Simulation summary

triclinic Au₅VO₄ (space group P1̄)
functional: r2SCAN+U
formation energy from the elements: -0.8 eV/atom

tetragonal HfZnSi₂ (space group P4/nmm)
functional: DFT (r2SCAN)
formation energy from the elements: -0.4 eV/atom

tetragonal ZnScO₂ (space group P4̄m2)
functional: DFT (r2SCAN)
formation energy from the elements: -2.7 eV/atom

orthorhombic FeSc₂TaS₆ (space group Cmc2₁)
functional: r2SCAN+rVV10
formation energy from the elements: -1.5 eV/atom

Ni3AlSn (space group R-3m)
functional: DFT (r2SCAN)
formation energy from the elements: -0.3 eV/atom

triclinic PdScAlTe₅ (space group P1̄)
functional: r2SCAN+rVV10
formation energy from the elements: -0.6 eV/atom

triclinic ZnMnN₂ (space group P1)
functional: DFT (r2SCAN)
formation energy from the elements: -0.2 eV/atom

cubic beryllium nitride (Be₃N₂) (space group Pn3̄m)
functional: DFT (r2SCAN)
formation energy from the elements: -0.9 eV/atom
measured: Be3N2 (α, cubic, Ia-3): formation enthalpy = -140.6 kcal/mol (298 K)